First-principles data

1. Rb5GdO4 in P21/m, interstitial O: r2SCAN binding energy E<sub>b</sub> of one inserted O atom 0.76 eV, ΔV<sub>rel</sub>(O_i) 19.2 Å3, change in total magnetic moment of the cell on adding one O atom 0.00 Bohr magnetons